First-principles data

VPb2InO6 (space group #38) by DFT (PBEsol) => hole effective mass mh* harmonically averaged over directions 0.529 m0
W2S3Te (space group #44), -0.5% axial strain in the [100] direction by PBE+D3(BJ) => hole effective mass mh* harmonically averaged over directions 1.306 m0, strain energy 0.342 meV atom⁻¹, uniaxial tensile stress (negative in compression) -1.053 GPa